First-principles data

C on Hf's site near the interface of monoclinic HfO2(001) on amorphous SiO2, interface 2, 0.4 Å deep in monoclinic HfO2, 7 bonds to O / r2SCAN (remark: one site in one model; shallow levels aren't counted; includes a wider rearrangement of the stack; its depth differs with its charge) / stable charge with the Fermi level at the VBM of monoclinic HfO2 1 e / stable charge with the Fermi level at the CBM of monoclinic HfO2 -2 e